{"compound": "AlGa5Te6", "space_group": "Cm", "method": "DFT (LDA)", "formation energy [eV per atom]": -0.4}
{"compound": "Nb3TaCN3", "space_group": "#156", "method": "DFT (LDA)", "remark": "doubtful: it includes the strain energy of another functional's geometry", "formation energy [eV per atom]": -1.0}
{"compound": "AlN", "space_group": "#194", "method": "PET-OMat-S+D3(BJ) (machine-learned potential)", "formation energy [eV per atom]": -1.3, "observed": "AlN (wurtzite, P63mc): formation enthalpy -318.4 kJ/mol (300 K)"}
{"compound": "Zr3TaC2N2", "space_group": "R-3m", "method": "DFT-PBEsol", "formation energy [eV per atom]": -1.4}
{"compound": "GeTe2", "space_group": "P63mc", "method": "r²SCAN+rVV10", "formation energy [eV per atom]": 0.1}
{"compound": "CdZn2Sc3", "space_group": "#123", "method": "DFT (r2SCAN)", "formation energy [eV per atom]": -0.4}
{"compound": "LaBiAl2O6", "space_group": "Imm2", "method": "hybrid DFT (HSE06)", "formation energy [eV per atom]": -2.8}
{"compound": "Sn4AuNi", "space_group": "#123", "method": "DFT-PBEsol", "formation energy [eV per atom]": -0.2}
{"compound": "InY2Se", "space_group": "#166", "method": "DFT-PBEsol", "formation energy [eV per atom]": -1.2}
{"compound": "WGe2", "space_group": "#180", "method": "DFT (r2SCAN)", "formation energy [eV per atom]": 0.2}
{"compound": "LaGa3Al", "space_group": "I4mm", "method": "hybrid DFT (HSE06)", "formation energy [eV per atom]": -0.5}
{"compound": "VTiTa2C4", "space_group": "#25", "method": "RPA@r²SCAN", "remark": "doubtful: it includes the strain energy of another functional's geometry", "formation energy [eV per atom]": -0.2}
{"compound": "Ti2Si3C5", "space_group": "R3m", "method": "MS2", "remark": "doubtful: it includes the strain energy of another functional's geometry", "formation energy [eV per atom]": -0.1}
{"compound": "BiZnMgK3O6", "space_group": "#5", "method": "r²SCAN+rVV10", "remark": "doubtful: it includes the strain energy of another functional's geometry", "formation energy [eV per atom]": -1.8}
{"compound": "AuPt3Ca2", "space_group": "#166", "method": "vdW-DF-C09", "formation energy [eV per atom]": -0.9}
{"compound": "CuCsSe", "space_group": "#63", "method": "MACE-MPA-0 (machine-learned potential)", "formation energy [eV per atom]": -0.7}
{"compound": "TaTi2Ru", "space_group": "P4/mmm", "method": "DFT (r2SCAN)", "formation energy [eV per atom]": -0.4}
{"compound": "AuInSb", "space_group": "P3m1", "method": "SevenNet-l3i5 (machine-learned potential)", "formation energy [eV per atom]": -0.1}
{"compound": "In4B2N4AsP", "space_group": "Cm", "method": "SCAN", "remark": "doubtful: it includes the strain energy of another functional's geometry", "formation energy [eV per atom]": -0.2}
{"compound": "ZnLiPt", "space_group": "#107", "method": "r²SCAN-L", "formation energy [eV per atom]": -0.5}
{"compound": "InAu3Sc4", "space_group": "#166", "method": "SOGGA", "formation energy [eV per atom]": -0.7}
{"compound": "Hf2ZrS2Se4", "space_group": "#164", "method": "DFT (r2SCAN)", "remark": "doubtful: it includes the strain energy of another functional's geometry", "formation energy [eV per atom]": -1.6}
{"compound": "MgZn3Se3Te", "space_group": "P3m1", "method": "MACE-MPA-0 (machine-learned potential)", "formation energy [eV per atom]": -0.8}
{"compound": "LiBiF4", "space_group": "I41/amd", "method": "DFT-PBEsol", "formation energy [eV per atom]": -2.5}
{"compound": "Sr5BaO6", "space_group": "#189", "method": "DFT (r2SCAN)", "formation energy [eV per atom]": -2.9}
{"compound": "ordered Ti0.25Zr0.75N", "space_group": "#47", "method": "DFT (LDA)", "remark": "doubtful: it includes the strain energy of another functional's geometry", "formation energy [eV per atom]": -2.1}
{"compound": "BaCoNiP2", "space_group": "I-4m2", "method": "DFT-PBEsol", "formation energy [eV per atom]": -0.9}
{"compound": "PbSrNa2I6", "space_group": "#146", "method": "DFT (LDA)", "remark": "doubtful: it includes the strain energy of another functional's geometry", "formation energy [eV per atom]": -1.5}
{"compound": "NbRbS2", "space_group": "#187", "method": "MACE-MPA-0+D3(BJ) (machine-learned potential)", "formation energy [eV per atom]": -1.3}
{"compound": "Zn4Pt6MoNb", "space_group": "#139", "method": "r²SCAN+SOC", "formation energy [eV per atom]": -0.6}
{"compound": "SnBeSb2", "space_group": "#122", "method": "vdW-DF3-opt1", "formation energy [eV per atom]": 0.0}
{"compound": "SnMgF6", "space_group": "#149", "method": "RPA@r²SCAN", "formation energy [eV per atom]": -3.1}